CaNi5 (P6/mmm): calculated and measured properties

Lattice constant c: measured: 3.948 Å (CaCu5 type); 3.936 Å (CaCu5 type); 3.94 Å (D2d); 3.95 Å (Zn5Ca type) | calculated: r2SCAN 3.888 Å; PBE 3.938 Å; PBEsol 3.879 Å
Lattice constant a: measured: 4.96 Å (CaCu5 type); 4.955 Å (CaCu5 type, standard hexagonal setting; source lists sixfold axis as a) | calculated: PBE 4.935 Å; PBEsol 4.849 Å; r2SCAN 4.884 Å
Density: measured: 6.5 g/cm³; 6.61 g/cm³ (CaCu5 type, calculated from lattice parameters) | calculated: r2SCAN+rVV10 6.98 g/cm³; PBEsol 7.013 g/cm³; r2SCAN 6.9 g/cm³; PBE 6.664 g/cm³